BaB2PbO6 (space group R-3) by N12 (remark: without LO-TO splitting) → highest zone-center phonon frequency 1236 cm⁻¹
Hf3Ta3GeSi2 (space group P-62m, No. 189) by HSE06 (remark: without LO-TO splitting) → highest zone-center phonon frequency 350 cm⁻¹
SbSc3Se6 (space group P2_1/m, No. 11) by PET-OMat-S+D3(BJ) (machine-learned potential) (remark: without LO-TO splitting) → highest zone-center phonon frequency 276 cm⁻¹
RhRu6 (space group R-3m, No. 166) by PET-OMAD-S (machine-learned potential) (remark: without LO-TO splitting) → highest zone-center phonon frequency 231 cm⁻¹
ordered Al2CS0.5Se0.5 (space group I-4, No. 82) by PET-OMat-S+D3(BJ) (machine-learned potential) (remark: without LO-TO splitting) → highest zone-center phonon frequency 763 cm⁻¹
Zn2SiSe4 (space group Fd-3m) by LDA (remark: without LO-TO splitting) → highest zone-center phonon frequency 358 cm⁻¹
CsMnBiCl6 (space group P312, No. 149) by PBEsol (remark: without LO-TO splitting) → highest zone-center phonon frequency 251 cm⁻¹
Hf2TiRuO8 (space group C2/m, No. 12) by PET-OMat-S (machine-learned potential) (remark: without LO-TO splitting) → highest zone-center phonon frequency 762 cm⁻¹